Calculated properties

With PBEsol, we obtain for Zr on In's site in zinc-blende InP (F-43m) (charge +1) a zirconium–phosphorus distance for the 4 closest phosphorus neighbors of 2.53 Å and a k_stretch(Zr–P) for the 4 nearest P atoms of 7.5 eV/Å².